At the r2SCAN with the coupling to phonons level, Y$_4$N$_3$ (I-43m) (spin-orbit: if heavy) shows an electronic heat capacity coefficient calculated with r2SCAN, after any correction for spin-orbit interaction of 6.42 mJ/(mol K²).
At the r2SCAN with the coupling to phonons level, fluorite-type copper dialuminide (spin-orbit: if heavy) shows an electronic heat capacity coefficient calculated with r2SCAN, after any correction for spin-orbit interaction of 2.42 mJ/(mol K²).